Simulation summary

trigonal Mg₄B₂O₃ (P3̄m1, No. 164) / r2SCAN / volume per atom 9.4 Å^3/atom
tetragonal NaLi₇Cu₄Pb₂Sn₂ (P4̄2m, No. 111) / r2SCAN / volume per atom 16.4 Å^3/atom